DFT results

r2SCAN gives the Co_Ge + Ge_Co antisite pair in Zr6Co16Ge7 (Fm-3m) (charge: 0) an energy to exchange two nearby atoms of 1.73 eV.
r2SCAN predicts that Ni and P on each other's sites in Ni3P (Pnma) (charge: 0) (remark: ends as another defect, in which an exchanged atom lies far from the site that it was given) has an energy to exchange two nearby atoms of 3.08 eV.
r2SCAN predicts that the Ag_Zn + Zn_Ag antisite pair in CaAg11Zn (C2/m) (charge: 0) has an energy to exchange two nearby atoms of -0.03 eV.
r2SCAN predicts that the Mg_Ti + Ti_Mg antisite pair in Mg2Ti3O8 (P63mc) (charge: 0) has an energy to exchange two nearby atoms of 0.06 eV.
r2SCAN predicts that the Au_Ga + Ga_Au antisite pair in AuGa2 (Fm-3m) (charge: 0) has an energy to exchange two nearby atoms of 0.88 eV.
r2SCAN predicts that Ta and Zn on each other's sites in Ta3Zn3N (Fd-3m) (charge: 0) has an energy to exchange two nearby atoms of 2.78 eV.
r2SCAN gives the Ag_Os + Os_Ag antisite pair in Zr5Os4Ag (P4/mmm) (charge: 0) an energy to exchange two nearby atoms of 0.46 eV.
r2SCAN predicts that the B_Ni + Ni_B antisite pair in tau-boride Ni20AlB14 (charge: 0) has an energy to exchange two nearby atoms of 1.89 eV.
r2SCAN+rVV10 predicts that S and Se on each other's sites in Mo2Se3S (P-6m2) (charge: 0) has an energy to exchange two nearby atoms of -0.13 eV.
r2SCAN gives the Mo_Se + Se_Mo antisite pair in Mo3Se4 (R-3) (charge: 0) an energy to exchange two nearby atoms of 5.82 eV.
r2SCAN+rVV10 predicts that Al and In on each other's sites in BaInAlTe4 (P4/nbm) (charge: 0) has an energy to exchange two nearby atoms of 0.01 eV.
r2SCAN predicts that the Ca_Si + Si_Ca antisite pair in triclinic CaSi2O5 (charge: 0) has an energy to exchange two nearby atoms of 5.31 eV.
r2SCAN predicts that the Cu_Pd + Pd_Cu antisite pair in Sr2Pd4CuSb3 (P-4m2) (charge: 0) has an energy to exchange two nearby atoms of 0.29 eV.
r2SCAN gives the Ge_Sn + Sn_Ge antisite pair in ordered Sn0.25Ge0.75O2 (Immm) (charge: 0) an energy to exchange two nearby atoms of -0.26 eV.
r2SCAN gives Bi and Ca on each other's sites in Ca2Bi2O5 (P21/c) (charge: 0) an energy to exchange two nearby atoms of 0.59 eV.
r2SCAN predicts that the Fe_Si + Si_Fe antisite pair in β-FeSi2 (charge: 0) has an energy to exchange two nearby atoms of 3.73 eV.
r2SCAN predicts that the Ga_Mo + Mo_Ga antisite pair in GaMo4S8 (R3m) (charge: 0) has an energy to exchange two nearby atoms of 3.19 eV.
r2SCAN gives Sc and Zr on each other's sites in Sc2ZrN3 (P-3m1) (charge: 0) an energy to exchange two nearby atoms of -0.17 eV.
r2SCAN+U predicts that Ni/V site exchange in Ni2V2O7 (P21/c) (charge: 0) has an energy to exchange two nearby atoms of 2.78 eV.
r2SCAN predicts that Ba and Sr on each other's sites in Ba7SrTi8O24 (I4mm) (charge: 0) has an energy to exchange two nearby atoms of -0.01 eV.
r2SCAN predicts that Co and Fe on each other's sites in Fe7Co (I4/mmm) (charge: 0) has an energy to exchange two nearby atoms of -0.06 eV.
r2SCAN predicts that the Ir_Pd + Pd_Ir antisite pair in Mg6Ir2Pd (P-3m1) (charge: 0) has an energy to exchange two nearby atoms of 0.45 eV.
r2SCAN gives the Bi_Cu + Cu_Bi antisite pair in BiCuO3 (Pnma) (charge: 0) (remark: ends as another defect, in which an exchanged atom lies far from the site that it was given) an energy to exchange two nearby atoms of 2.14 eV.
r2SCAN+rVV10 predicts that Ag and Cd on each other's sites in Ag2CdSnSe2S2 (Fmm2) (charge: 0) has an energy to exchange two nearby atoms of 0.16 eV.
r2SCAN gives the Eu_Rh + Rh_Eu antisite pair in EuRh2P2 (I4/mmm) (charge: 0) an energy to exchange two nearby atoms of 4.66 eV.
r2SCAN predicts that the Zn_Zr + Zr_Zn antisite pair in Zr2Zn (I4/mmm) (charge: 0) has an energy to exchange two nearby atoms of 1.15 eV.
r2SCAN gives the As_Ti + Ti_As antisite pair in TiAs (P63/mmc) (charge: 0) an energy to exchange two nearby atoms of 6.12 eV.
r2SCAN predicts that the In_Ir + Ir_In antisite pair in Y4IrIn (F-43m) (charge: 0) has an energy to exchange two nearby atoms of 1.41 eV.
r2SCAN predicts that the In_Pd + Pd_In antisite pair in Pd3In7 (Im-3m) (charge: 0) has an energy to exchange two nearby atoms of 1.93 eV.
r2SCAN+rVV10 gives the Ba_Sn + Sn_Ba antisite pair in BaSn2S5 (Pccn) (charge: 0) (remark: ends as another defect, in which an exchanged atom lies far from the site that it was given) an energy to exchange two nearby atoms of 3.36 eV.
r2SCAN gives the Fe_Ni + Ni_Fe antisite pair in FeNiPt2 (P4/mmm) (charge: 0) an energy to exchange two nearby atoms of 0.45 eV.
r2SCAN+rVV10 gives the As_Ca + Ca_As antisite pair in CaAs (P-62m) (charge: 0) (remark: ends as another defect, in which an exchanged atom lies far from the site that it was given) an energy to exchange two nearby atoms of 6.40 eV.